lithium thallium bismuth fluoride Li₂TlBi₃F₁₆ (space group P4̄); r2SCAN; cell volume per atom 13.7 A^3/atom
intermetallic LuAuIn (space group P6̄m2); r2SCAN; cell volume per atom 22.2 A^3/atom
intermetallic K₃SrPd (space group P3̄m1); r2SCAN+rVV10; cell volume per atom 55.9 A^3/atom
InOBr (space group Pmmn); r2SCAN; cell volume per atom 22.2 A^3/atom
ordered CsHg₂.₅Cd₀.₅ (space group Amm2); r2SCAN+rVV10; cell volume per atom 35.1 A^3/atom
PuCo3B2 (space group P6/mmm); r2SCAN; cell volume per atom 10.8 A^3/atom
KZn2ScTe4 (space group P-3m1); r2SCAN; cell volume per atom 30.8 A^3/atom
intermetallic ScSn₃ (space group Cmcm); r2SCAN; cell volume per atom 24.7 A^3/atom